DFT (r2SCAN) gives an In atom (bonded to 5 O and 1 H; to 6 O without the defect; 2.40 Å from the defect) at interstitial H (charge -1; as H on metal; nearest metals Ga at 1.7 Å, In at 2.0 Å, In at 2.4 Å, In at 3.2 Å and Ga at 3.4 Å) in a-InGaZnO$_{4}$ at a low density of 4.75 g/cm³ (remark: such values missed their lab check, which had only other elements; a learned potential made the glass; usually not the lowest form at this charge) a quadrupole coupling C_Q of ¹¹⁵In of 329 MHz and a field-gradient asymmetry η of 0.65.